First-principles data

CoNiSi4 (P4/mmm), Zn_Co, 1 of 4 replaced; PET-OMat-S (machine-learned potential); substitutional energy: 3.26 eV
zhangpeishanite (BaFCl), (100) surface plane, 10.9-Å-thick slab; r2SCAN meta-GGA; specific surface energy: 0.51 J m⁻²